Computed values

| Formula | System | Method | Remark | Result |
|---|---|---|---|---|
| Rh in place of one N atom in the top plane of the TiN(100) surface | Rh relaxes off the site | RPBE on rescaled rev-vdW-DF2 geometries | the same calculation in rev-vdW-DF2 missed its lab check on pure metals | ΔE_sub for Rh replacing N, bulk Rh and gas-phase NH₃ − 3/2 H₂ references 1.51 eV; ΔE_seg (this site minus the equivalent site at 4.3 Å depth) -3.89 eV |
| single Mg_Sc defect 4.8 Å beneath the Sc-terminated ScSi(010) surface | b > a > c | BEEF-vdW on rescaled rev-vdW-DF2 geometries | the same calculation in rev-vdW-DF2 missed its lab check on pure metals; run without spin, though it may be magnetic | substitution energy E_sub (Mg on the Sc site, elemental solid reference states) 1.74 eV |
| single H_Mo defect on a site 2.3 Å under the stepped (321) surface of Mo | H off-centre in the vacancy, vacancy formation energy included | rev-vdW-DF2 | this method missed its lab check on pure metals; metastable, as a structure with a displaced host atom lies over 1 eV lower | substitutional formation energy of H on the Mo site relative to ½ H₂(g) and bulk Mo 2.56 eV; ΔE_seg (this site minus the equivalent site at 4.0 Å depth) 0.05 eV |
| In in place of one Ni atom in the top plane of the ferromagnetic Ni(100) surface | - | r2SCAN+rVV10 on rescaled rev-vdW-DF2 geometries | the same calculation in rev-vdW-DF2 missed its lab check on pure metals | In_Ni defect formation energy with chemical potentials from gas-phase InH₃ minus 3/2 H₂ for In and the ferromagnetic elemental solid for Ni -3.56 eV; ΔE_seg (this site minus the equivalent site at 5.2 Å depth) -1.90 eV |
| Hf on Ru's site in amorphous Ru37Ta37N26 | mean over sites | r2SCAN | not checked against measurements; a learned potential made the glass; only 2 sites gave a value | site-substitution energy against elemental bulk Hf and Ru -0.45 eV |
| H in place of one Ru atom 0.7 Å below the Ru(10-10) surface | H sits at the side of the vacancy, whose formation is included | r2SCAN+rVV10 on rescaled rev-vdW-DF2 geometries | the same calculation in rev-vdW-DF2 missed its lab check on pure metals | substitutional formation energy of H on the Ru site relative to ½ H₂(g) and bulk Ru 1.11 eV; ΔE_seg (this site minus the equivalent site at 4.6 Å depth) -1.45 eV |
| single substitutional Rh impurity in the surface plane of Cu(111) | - | RPBE on rescaled rev-vdW-DF2 geometries | the same calculation in rev-vdW-DF2 missed its lab check on pure metals | substitution energy E_sub (Rh on the Cu site, elemental solid reference states) 0.11 eV; ΔE_seg (this site minus the equivalent site at 4.1 Å depth) 0.22 eV |
| S_Zr in ZrSi₂(021) (Si-terminated, site depth 1.1 Å) | setting with b > a > c, off-site relaxation of S | RPBE on rescaled rev-vdW-DF2 geometries | the same calculation in rev-vdW-DF2 missed its lab check on pure metals; metastable, as the impurity lies lower away from the site | substitution energy ΔE_sub (S reservoir: H₂S gas minus H₂, Zr reservoir: solid Zr) 2.78 eV; ΔE_seg (this site minus the equivalent site at 4.6 Å depth) -1.59 eV |
| NiSi(111) slab with one Rh atom substituted at the Si site 0.3 Å below its Ni/Si-terminated surface | off-site relaxation of Rh, indices for a cell with b < a < c | BEEF-vdW on rescaled rev-vdW-DF2 geometries | the same calculation in rev-vdW-DF2 missed its lab check on pure metals; a host atom moved far off its site | substitution energy E_sub (Rh on the Si site, elemental solid reference states) 0.48 eV; ΔE_seg (this site minus the equivalent site at 4.9 Å depth) -0.95 eV |
| tin in place of an tantalum atom in amorphous TaB₂ | mean across local environments, one per site | RPBE on r2SCAN geometries | not checked against measurements; a learned potential made the glass | site-substitution energy against elemental bulk Sn and Ta 4.46 eV |
| hafnium in place of an molybdenum atom in amorphous MoN | mean across local environments, one per site | r2SCAN | not checked against measurements; a learned potential made the glass | site-substitution energy against elemental bulk Hf and Mo -2.00 eV |
| H in place of one Pt atom 4.0 Å below the Si-terminated PtSi(011) surface | axes b < a < c, H sits at the side of the vacancy, whose formation is included | r2SCAN+rVV10 on rescaled rev-vdW-DF2 geometries | the same calculation in rev-vdW-DF2 missed its lab check on pure metals | substitutional formation energy of H on the Pt site relative to ½ H₂(g) and bulk Pt 2.37 eV |
| zirconium in place of an titanium atom in amorphous Ti₃₈B₂₅N₃₇ | mean across local environments, one per site | r2SCAN | not checked against measurements; a learned potential made the glass | site-substitution energy against elemental bulk Zr and Ti 0.40 eV |
| S in place of one Ti atom 1.0 Å below the Si-terminated C49-TiSi2(021) surface | axes a < c < b, S relaxes off the site | r2SCAN+rVV10 on rescaled rev-vdW-DF2 geometries | the same calculation in rev-vdW-DF2 missed its lab check on pure metals; the real surface would probably be partly covered by its own adatoms; metastable, as the impurity lies lower away from the site | substitution energy ΔE_sub (S reservoir: H₂S gas minus H₂, Ti reservoir: solid Ti) 2.14 eV |
| single Pt-for-Si substitution 2.3 Å deep in the Mo/Si-terminated (110) slab of tetragonal MoSi₂ | - | rev-vdW-DF2 | this method missed its lab check on pure metals | substitution energy E_sub (Pt on the Si site, elemental solid reference states) 1.95 eV; ΔE_seg (this site minus the equivalent site at 4.5 Å depth) -0.28 eV |
| H in place of one Si atom in the top plane of the Si/Ti-terminated Ti5Si3(0001) surface | H sits at the side of the vacancy, whose formation is included | r2SCAN+rVV10 on rescaled rev-vdW-DF2 geometries | the same calculation in rev-vdW-DF2 missed its lab check on pure metals; the slab may have a lower magnetic state; not fully relaxed; metastable, as the impurity lies lower away from the site | substitutional formation energy of H on the Si site relative to ½ H₂(g) and bulk Si 1.49 eV; ΔE_seg (this site minus the equivalent site at 5.1 Å depth) -1.63 eV |
| one rhodium atom incorporated on the aluminum sublattice of CoAl at 4.1 Å below the Al/Co-terminated (110) face | - | r2SCAN+rVV10 on rescaled rev-vdW-DF2 geometries | the same calculation in rev-vdW-DF2 missed its lab check on pure metals; the slab may have a lower magnetic state | substitution energy E_sub (Rh on the Al site, elemental solid reference states) 2.57 eV |
| vanadium in place of an tantalum atom in amorphous TaB₂ | mean across local environments, one per site | RPBE on r2SCAN geometries | not checked against measurements; a learned potential made the glass | site-substitution energy against elemental bulk V and Ta 0.00 eV |
| Ta substituting for one Al atom in the top layer of Al/Ru-terminated RuAl(110) | - | r2SCAN+rVV10 on rescaled rev-vdW-DF2 geometries | the same calculation in rev-vdW-DF2 missed its lab check on pure metals; the slab may have a lower magnetic state | substitution energy E_sub (Ta on the Al site, elemental solid reference states) -0.01 eV; ΔE_seg (this site minus the equivalent site at 4.2 Å depth) 0.51 eV |
| Zr substituting for one Al atom in the top layer of Al/Ni-terminated NiAl(110) | - | rev-vdW-DF2 | this method missed its lab check on pure metals | substitution energy E_sub (Zr on the Al site, elemental solid reference states) 0.25 eV; ΔE_seg (this site minus the equivalent site at 4.2 Å depth) -0.75 eV |
| vanadium in place of an ruthenium atom in amorphous Ru₇₂B₂₈ | mean across local environments, one per site | r2SCAN | not checked against measurements; a learned potential made the glass | site-substitution energy against elemental bulk V and Ru -1.21 eV |
| Pd(100) with one Pd atom 3.9 Å below the surface replaced by Ir | - | r2SCAN+rVV10 on rescaled rev-vdW-DF2 geometries | the same calculation in rev-vdW-DF2 missed its lab check on pure metals | substitution energy E_sub (Ir on the Pd site, elemental solid reference states) 0.35 eV |
| lanthanum in place of an hafnium atom in amorphous Hf₄₁Si₁₁N₄₈ | mean across local environments, one per site | RPBE on r2SCAN geometries | not checked against measurements; a learned potential made the glass | site-substitution energy against elemental bulk La and Hf 0.56 eV |
| Si on Ru's site in amorphous Ru50Zr50 | mean over sites | RPBE on r2SCAN geometries | not checked against measurements; a learned potential made the glass | site-substitution energy against elemental bulk Si and Ru -0.95 eV |